Computed values

According to PBE0-D3(BJ)//ωB97X-D3(BJ), the gas-phase dissociative ionization e⁻ + SiEt(OMe)3 → SiEt(OMe)2 + OCH3⁺ (rearranged) + 2 e⁻ (remark: not checked against measurements) has a reaction threshold energy from thermochemistry at 0 K of 12.29 eV.